At the r2SCAN's bands with HSE06's correction to the gap (with spin-orbit coupling) level, TlYTe2 in R-3m (temperature: 900, carriers: electrons, doping: 19) shows a calculated band gap in the presence of spin-orbit coupling of 0.89 eV. According to r2SCAN+rVV10, spinel CuAl5S8 has a formation energy from the elements of -1.2 eV/atom. At the phonons at Γ and the response to a field (r2SCAN+D4) level, alpha-GeSe in Pnma (temperature: 300, bands: hse06, carriers: holes, doping: 19) shows an ε_static as supplied to AMSET of 18.0 and an effective polar optical phonon energy of 25 meV. According to r2SCAN+D4, TiTeS in P3m1, No. 156 has an ωp,mid/ωp,max (principal values) of 1 and an α_sol (flat surface) of 55 %.